Calculated properties

| crystal | symmetry | method | remark | top zone-centre optical mode [cm⁻¹] |
|---|---|---|---|---|
| LiInBr2 | P4/mmm | PET-OMAD-S (machine-learned potential) | without LO-TO splitting | 307 |